Calculated properties

Within rev-vdW-DF2, Hf/N-terminated HfN(100) with adsorbed Hf(HI)(NH)I3 (remark: the program warned about an electronic state; some starts fell apart, so it may be short-lived) is found to have a nearest-neighbour Hf_ads–N_surf distance of 2.19 Å, a shortest adsorbate-surface Hf-Hf bond length of 3.09 Å, a nearest-neighbour I_ads–Hf_surf distance of 2.97 Å, a nearest-neighbour N_ads–Hf_surf distance of 2.11 Å, a maximum Hf-I bond length within the adsorbate of 3.20 Å and an I–H bond length in the adsorbate of 1.64 Å.
adsorbed HfF4 on clean TiN(100) (non-dissociative adsorption, θ = 0.86 nm⁻²) was studied in rev-vdW-DF2, where its shortest interfacial Hf-N bond, adsorbate Hf to substrate N equals 1.98 Å.